First-principles data

compound & space group & method & net magnetization [μB per atom] \\
\hline
SrBiO$_{2}$Br & Cmcm & r2SCAN+rVV10 & 0.00 \\